Crystal; Symmetry; System; Functional; Remark; Result
SrCa2ZnN; Pmmm; Na substituting for Sr, 1 in 6; DFT (PBEsol); -; density of states within about 0.4 eV of the Fermi energy 0.682 states/eV per atom
BeZn7Te8; Amm2; -; MS-PBEl; -; "calculated maximum bandgap in the neighbourhood of the Fermi energy 1.691 eV; calculated HOMO-LUMO gap 1.691 eV"
Ti2STe3; Pm; sheet, 2 layers; r2SCAN+D3(BJ); -; "average nearest-neighbor distance 2.585 Å; distance between the outermost atomic planes 10.14 Å; mean spacing of neighbouring layers 6.598 Å"
1T-stannic sulfide; -; Ru_Sn, 1 in 9; rVV10; -; "net spin magnetization integrated over the cell 1.918 μB; maximum spin magnetic moment on a single atom 0.806 μB"
SnSbTe₃; No. 11; P_Sb, 1 in 8; PET-OMAD-S (machine-learned potential); doubtful: it includes the strain energy of another functional's geometry; ΔE_sub 0.8 eV
Ta₃ZrC₄; No. 166; -; r2SCAN meta-GGA; -; "length of lattice vector a 3.196 Å; c-axis lattice parameter 31.39 Å"
Ge₃AsP₂; No. 12; freestanding sheet, 2 layers; DFT-LDA; -; conduction band minimum below the vacuum level 4.3 eV
anti-CdI2-type Ti2O; P-3m1; N substituting for O, 25% N; rev-vdW-DF2; doubtful: the average over energy may be far from the value at the Fermi level itself, and can even change the other way; density of states within about 0.4 eV of the Fermi energy 0.507 states/eV per atom